We ran r2SCAN meta-GGA on a F_O-V_O pair in rutile SnO2 (P4_2/mnm, No. 136) (charge +1, atom: Sn with 4 O at 2.04 to 2.11 Å and 1 F at 2.27 Å, 1.9 Å from the defect) and found that its net Bader charge on Sn in the ground state is 2.01 e and its Sn Bader charge variation ΔQ with respect to the perfect lattice is -0.57 e.

When tin diffusion by exchange with a vacancy in CoSi2 (Fm-3m, No. 225) (on the Si sublattice, in a pair with one Si vacancy) is calculated with r2SCAN meta-GGA (remark: a structure wasn't relaxed in its final electronic state), the Bader charge on Sn in the most stable configuration is 0.48 e, the magnetic moment of Sn in the lowest-energy state is 0.0 μB, the relaxation volume Ω_rel of the lowest-energy state is 2.2 Å³, the shortest Sn-Co distance in the lowest-energy state is 2.44 Å and the shortest Sn-Si distance in the lowest-energy state is 2.65 Å.

We ran r2SCAN+rVV10 on one Sn atom on free-standing monolayer h-BN with a single B vacancy (where it lands) and found that its Bader effective charge of Sn, positive for electron loss is 1.59 e, its Hirshfeld-partitioned spin magnetization on Sn is 0.58 μB, its net spin magnetization is 1 μB and its nearest-neighbour Sn–N distance is 2.00 Å.

When Sn substituting for Ti in amorphous TiN (arithmetic mean over sites) is calculated with r2SCAN meta-GGA (remark: a learned potential made the glass), the Bader effective charge of Sn, positive for electron loss is 1.23 e, the volume assigned to tin by Bader partitioning of the charge density is 16.0 Å³, the Sn magnetic moment is 0.0 μB and the distance between Sn and the closest atom is 2.12 Å.

When an Sn atom inserted into amorphous Al2O3 (charge state +1, averaged over the lowest-energy site in each cell) is calculated with r2SCAN meta-GGA (remark: a learned potential made the glass), the Bader effective charge of Sn, positive for electron loss is 0.78 e and the net spin magnetization is 1 μB.

When Sn migration by the vacancy mechanism in NiAl (Pm-3m) (on Al's site, paired with a vacancy of Al) is calculated with r2SCAN meta-GGA, the Bader charge on Sn at the saddle point is 0.18 e, the magnetic moment of Sn at the transition state is 0.0 μB, the relaxation volume at the saddle point is 7.2 Å³, the closest Sn-Ni contact in the saddle-point configuration is 2.53 Å and the closest Sn-Al contact in the saddle-point configuration is 2.87 Å.

We ran r2SCAN meta-GGA on tin diffusion by exchange with a vacancy in AlRu (Pm-3m, No. 221) (on the Al sublattice, in a pair with one Al vacancy) (remark: a structure wasn't relaxed in its final electronic state) and found that its Bader charge on Sn at the saddle point is 0.75 e, its magnetic moment of Sn at the transition state is 0.0 μB, its relaxation volume at the saddle point is 8.4 Å³ and its closest Sn-Ru contact in the saddle-point configuration is 2.45 Å.

We ran r2SCAN meta-GGA on Sn migration by the vacancy mechanism in TiAl3 (I4/mmm) (on Al's site, paired with a vacancy of Al) and found that its Bader charge on Sn at the saddle point is -1.40 e, its magnetic moment of Sn at the transition state is 0.0 μB, its relaxation volume at the saddle point is 4.9 Å³, its closest Sn-Al contact in the saddle-point configuration is 2.77 Å and its closest Sn-Ti contact in the saddle-point configuration is 2.84 Å.

When B on Si's site next to Sn on Si's site in α-quartz SiO2 (P3221) (charge -1, atom: Sn with 4 O at 1.89 to 1.95 Å, part of the defect) is calculated with r2SCAN meta-GGA, the net Bader charge on Sn in the ground state is 2.50 e.

When one Sn adatom on free-standing monolayer 1H-MoS2 with a pore made by emptying the three S columns around one ring (adatom at its binding site) is calculated with r2SCAN+rVV10, the Bader effective charge of Sn, positive for electron loss is 0.28 e, the Hirshfeld-partitioned spin magnetization on Sn is 0.00 μB, the net spin magnetization is 0 μB and the nearest-neighbour Sn–Mo distance is 2.83 Å.

We ran r2SCAN meta-GGA on brittle cleavage along a (100) sheet of Sn solutes occupying Cu lattice sites in Cu (Fm-3m, No. 225) (tin sheet concentration 3.92/nm², equivalent to 1 in every 4 primitive planar cells, neutral supercell, to be split at an interlayer distance of 1.79 Å, Sn in the still intact crystal) and found that its QTAIM atomic charge q(Sn) is 0.37 e, its shortest Sn-Cu interatomic distance is 2.527 Å and its dilation normal to the plane of the sheet is 0.39 Å.

When a Ga_Zn-Sn_Zn pair in B4 ZnO (charge +1, atom: Sn with 4 O at 2.12 to 2.47 Å, part of the defect) is calculated with r2SCAN meta-GGA, the net Bader charge on Sn in the ground state is 1.53 e.

When an extra Sn atom in FSG dielectric (SiOF) (7% F) (charge state 0, averaged over the lowest-energy site in each cell) is calculated with r2SCAN meta-GGA (remark: the glass is a bond-switching model), the Bader effective charge of Sn, positive for electron loss is 1.06 e and the net spin magnetization is 0 μB.

When Sn on Ga's site next to Zn on Ga's site in InGaZnO4 (P2/m) (Ga and Zn ordered in rows, charge 0, atom: Sn with 5 O at 1.96 to 2.07 Å, part of the defect) is calculated with r2SCAN meta-GGA, the net Bader charge on Sn in the ground state is 2.45 e.

We ran r2SCAN meta-GGA on a Sn_Zr center in baddeleyite (ZrO2) (charge -2, atom: Sn with 7 O at 2.14 to 2.60 Å, part of the defect) and found that its net Bader charge on Sn in the ground state is 1.56 e.

We ran r2SCAN meta-GGA on substitutional Sn on the N site at the (111) intrinsic stacking fault in GaN (F-43m, No. 216) (q = -1) and found that its Q_Bader(Sn), site nearest the fault plane is -0.60 e, its dNN(Sn), site closest to fault plane is 2.33 Å, its net atomic charge of Sn from Bader analysis, far from the fault is -0.55 e and its dNN(Sn) far from the fault is 2.325 Å.

We ran r2SCAN (VASP) on substitutional Sn on the Ge site at the (111) intrinsic stacking fault in Ge (Fd-3m, No. 227) (q = 0) and found that its Q_Bader(Sn), site nearest the fault plane is 0.3 e, its d_min(Sn–Ge) at the site closest to the fault plane is 2.596 Å, its distance of the Sn atom from its nominal position when occupying the site nearest the fault plane is 0.01 Å, its net atomic charge of Sn from Bader analysis, far from the fault is 0.3 e, its shortest Sn–Ge bond length far from the fault is 2.591 Å and its Sn off-site displacement (far from the fault plane) is 0.00 Å.

When a Sn atom (bonded to 4 Cl, and to N of the surface) of intact adsorbed SnCl4 on β-Si3N4(0001) surface with 6.0 NH2 and 6.0 NH groups per nm² (surface coverage 0.67 nm⁻²) is calculated with r2SCAN on r2SCAN+rVV10 geometries, the Sn Bader charge (ground state) is 2.10 e.

We ran r2SCAN meta-GGA on a Sn_Hf center in m-HfO2 (charge -2, atom: Sn with 7 O at 2.14 to 2.60 Å, part of the defect) and found that its net Bader charge on Sn in the ground state is 1.53 e.

We ran r2SCAN meta-GGA on Sn on Al's site in α-Al2O3 (R-3c) (charge -1, atom: Sn with 6 O at 2.16 to 2.40 Å, part of the defect) and found that its net Bader charge on Sn in the ground state is 1.46 e.

When Sn adatom on free-standing 1L 1H-WSe2 with one top-face Se atom exchanged for O (landing site for approach from below) is calculated with r2SCAN+rVV10, the Bader effective charge of Sn, positive for electron loss is 0.19 e, the Hirshfeld-partitioned spin magnetization on Sn is 1.47 μB, the net spin magnetization is 2 μB and the nearest-neighbour Sn–Se distance is 2.67 Å.

We ran r2SCAN (VASP) on substitutional Sn on the Ru site at the (111) intrinsic stacking fault in Ru (Fm-3m, No. 225) and found that its Q_Bader(Sn), site nearest the fault plane is 0.6 e, its d_min(Sn–Ru) at the site closest to the fault plane is 2.726 Å, its distance of the Sn atom from its nominal position when occupying the site nearest the fault plane is 0.07 Å, its net atomic charge of Sn from Bader analysis, far from the fault is 0.6 e, its shortest Sn–Ru bond length far from the fault is 2.764 Å and its Sn off-site displacement (far from the fault plane) is 0.00 Å.

When Sn substituting for W in amorphous W4N (arithmetic mean over sites) is calculated with r2SCAN meta-GGA (remark: a learned potential made the glass), the Bader effective charge of Sn, positive for electron loss is -0.06 e, the volume assigned to tin by Bader partitioning of the charge density is 17.8 Å³, the Sn magnetic moment is 0.0 μB and the distance between Sn and the closest atom is 2.58 Å.